We ran HISS on a-InGaZnO (In:Ga:Zn = 2:1:1) with one O atom replaced by N (O site originally coordinated by two Zn at 1.91 and 1.95 Å and two In at 2.18 and 2.28 Å) (remark: a learned potential made the glass; not checked against measurements, and a related check on crystals missed; one site in one model) and found that its ΔE_rxn of O vacancy filling (½N2 reference, charge 0 → -1, EF = EC, negative when favored) is -0.51 eV and its ΔE_rxn of O vacancy filling (½N2 reference, charge +2 → -1, EF = EC, negative when favored) is -0.63 eV.
When an O atom (bonded to 3 Ga; 2.40 Å from the defect) at interstitial H (charge -1; as H on metal; nearest metals Ga at 1.5 Å, Ga at 2.0 Å, Ga at 3.2 Å, Zn at 3.3 Å and Ga at 3.6 Å) in amorphous Ga-Zn oxide (Ga:Zn = 5:1) is calculated with LAK on r²SCAN geometries (remark: such values missed their lab check; a learned potential made the glass; usually not the lowest form at this charge; includes a lasting rearrangement of the glass), the ¹⁷O C_Q is 5.60 MHz.